{"compound": "VTiNbTaO8", "space_group": "Cm", "method": "DFT-LDA", "DOS near E_F (about ±0.4 eV) [states/eV per atom]": 0.410, "near-E_F spin polarization [%]": 48.08, "largest local magnetic moment (spin contribution) [μB]": 1.281, "E_mix (ref. Nb2TiVO8 and Ta2TiVO8, both Cm) [meV atom⁻¹]": 1.303}
{"compound": "TaPO", "space_group": "P21/c", "system": "(010) surface, 11.4 Å film", "method": "r2SCAN meta-GGA", "remark": "doubtful: it includes the strain energy of another functional's geometry", "surface energy γ [J/m2]": 1.20}
{"compound": "Si6Sn3Ge2C", "space_group": "P3", "method": "r2SCAN meta-GGA", "polycrystalline transverse sound velocity [km/s]": 3.591, "Debye temperature derived from elastic moduli [K]": 424.8}
{"compound": "PdNi", "space_group": "C2/m", "system": "(100) surface, 4.3 Å film", "method": "DFT-LDA", "DOS near E_F (about ±0.2 eV) [states/eV per atom]": 1.799, "near-E_F spin polarization [%]": -77.89, "largest local magnetic moment (spin contribution) [μB]": 0.879}
{"compound": "C", "system": "O substituting for C in a sheet, 1 in 32", "method": "HSE06 hybrid DFT", "valence band maximum below the vacuum level [eV]": 4.29}
{"compound": "Ca3GeO", "space_group": "Imma", "system": "neutral calcium vacancy (11-fold site), 30-atom cell, from the pure elements", "method": "r2SCAN meta-GGA", "defect formation enthalpy ΔH_f [eV]": 2.27}
{"compound": "B2 RuTi", "method": "DFT-LDA", "DOS near E_F (about ±0.2 eV) [states/eV per atom]": 0.272, "mean Fermi speed [10⁵ m/s]": 6.624}
{"compound": "Li4H4SeSO10", "space_group": "P1", "method": "PBE0@PBE", "computed E_gap [eV]": 7.29}
{"compound": "NiO", "space_group": "R-3m", "system": "lithium at the nickel position, 1 in 14", "method": "DFT (PBEsol)", "cell length a [Å]": 2.908, "c lattice constant [Å]": 7.093, "mean dopant–neighbour distance over the 6 closest atoms [Å]": 2.131, "ΔV_atom/V_atom [%]": -0.965}
{"compound": "ordered Cd0.5Hg0.5Te", "space_group": "R3m", "system": "indium at the cadmium position, 25% In", "method": "WC", "computed energy separation between the highest filled and lowest empty states [eV]": 0.000}
{"compound": "Al2BN3", "space_group": "Cmc21", "method": "r²SCAN+D4", "computed E_gap [eV]": 5.36}
{"compound": "AlIn2Sc2N5", "space_group": "R3m", "method": "DFT (PBEsol)", "E_form [eV/atom]": -0.99}